Calculated properties

formula & system & theory & remark & ΔE$_{TS}$ (vs. separated reactants) [eV] & E$_{TS}$ − E$_{IS}$, with the adsorbed state as initial state (IS) [eV] & shift of the transition-state energy by the inhibitor, inhibited less uninhibited surface, each at its best site [eV] \\
\hline
bare Mo(110) & reaction Mo(PhEt)2 → Mo(PhEt)* + PhEt* (Mo(PhEt)2 = bis(ethylbenzene)molybdenum) at a full inhibitor layer of butanal (bound by butanal → C4H7O* + ½ H2; 5.9 per nm²), less one molecule per cell,, 1.54 nm² cell & r²SCAN+rVV10 & not checked against measurements; a structure isn't fully relaxed; from a constrained structure, not a true saddle; the inhibitors move aside, over an unknown barrier & 7.51 & 8.20 & 10.77 \\